Calculated properties

Crystal, Symmetry, Functional, Result
NiSi3Ti, Cmmm, r2SCAN+rVV10, V/N 14.1 Å³/atom
BiSb3Y4, Cmmm, MACE-MPA-0 (machine-learned potential), lowest zone-center optical phonon frequency (negative if imaginary) 54.90 cm^-1